First-principles data

cyclo-C(CH3)(O)CHCHCHCH adsorption structure on Ru(0001); rev-vdW-DF2; q_Bader(ads): -0.77 e; adsorption-induced work function shift Δφ for a surface area of 1.02 nm² per adsorbate: -0.78 eV; largest harmonic frequency of the adsorbed species: 3056 cm^-1